Simulation summary

Calculations on Rb3SeS2 (space group P-62m) with AMSET without the carriers' screening of phonons (r²SCAN's bands fitted to HSE06's, with spin-orbit coupling) yield a relative contribution of polar optical phonons to electron scattering in the pure crystal at 600 K of 95 %, an AMSET n-type PF_best/PF_worst at 600 K and the optimal doping for the best axis of 1000, a (S²σ)_max along the best-performing axis (n-type, T = 600 K, AMSET) of 18.0 μW/(cm K²), an electron conductivity σ_n at 600 K (10¹⁹ electrons/cm³, AMSET) of 8 S/cm and an AMSET-calculated mobility at 600 K for an electron concentration of 10¹⁹ cm⁻³ of 5 cm² V⁻¹ s⁻¹.

Calculations on CdAlSbTe (space group R3m) (temperature: 600, carriers: electrons, doping: 19) with r2SCAN meta-GGA yield a relative contribution of polar optical phonons to electron scattering in the pure crystal at 600 K of 91 %, a polar optical phonon scattering rate of electrons in the pure crystal at 600 K of 31.9 per ps, an electron conductivity σ_n at 600 K (10¹⁹ electrons/cm³, AMSET) of 294 S/cm, a conduction-band deformation potential of 6.8 eV and an electronic dielectric constant supplied to AMSET of 9.0.

Calculations on Li5InS4 (space group Pmmn) with AMSET without the carriers' screening of phonons (r²SCAN's bands fitted to HSE06's, with spin-orbit coupling) yield a relative contribution of polar optical phonons to electron scattering in the pure crystal at 600 K of 100 %, an AMSET n-type PF_best/PF_worst at 600 K and the optimal doping for the best axis of 2.0, a (S²σ)_max along the best-performing axis (n-type, T = 600 K, AMSET) of 2.1 μW/(cm K²), an electron conductivity σ_n at 600 K (10¹⁹ electrons/cm³, AMSET) of 19 S/cm and an AMSET-calculated mobility at 600 K for an electron concentration of 10¹⁹ cm⁻³ of 12 cm² V⁻¹ s⁻¹.

Calculations on Ag2MgSiSe4 (space group I-42m) with AMSET without the carriers' screening of phonons (r²SCAN's bands fitted to HSE06's, with spin-orbit coupling) yield a relative contribution of polar optical phonons to electron scattering in the pure crystal at 600 K of 94 %, an AMSET n-type PF_best/PF_worst at 600 K and the optimal doping for the best axis of 1.1, a (S²σ)_max along the best-performing axis (n-type, T = 600 K, AMSET) of 4.7 μW/(cm K²), an electron conductivity σ_n at 600 K (10¹⁹ electrons/cm³, AMSET) of 128 S/cm and an AMSET-calculated mobility at 600 K for an electron concentration of 10¹⁹ cm⁻³ of 80 cm² V⁻¹ s⁻¹.